Computed values

Q: What does HSE06 give for trigonal CdZnW₂N₄ (P3m1, No. 156)?
A: The computed band gap is 0.00 eV.

Q: What does HSE06 give for orthorhombic ThTeSe₂ (Cmcm, No. 63)?
A: The computed band gap is 0.00 eV.

Task: estimate the GW (G0W0 from r²SCAN) result for monoclinic Se₈S (C2, No. 5) (start: r²SCAN).
Answer: computed band gap 1.80 eV

Q: What does HSE06 give for orthorhombic GeOS (I2₁2₁2₁, No. 24)?
A: The computed band gap is 3.59 eV.

Q: What does HSE06 give for cubic Si₁₉C₄ (P-43n, No. 218)?
A: The computed band gap is 1.48 eV.

Task: estimate the r²SCAN+rVV10 result for triclinic LiCaSnCl₅ (P1, No. 1).
Answer: computed band gap 3.76 eV

Q: What does HSE06 give for BaWO3F2 (Pmmn)?
A: The computed band gap is 5.06 eV.

Q: What does r²SCAN+rVV10 give for triclinic (NH₄)₃RbGe₄Br₁₂ (P1, No. 1)?
A: The computed band gap is 1.81 eV.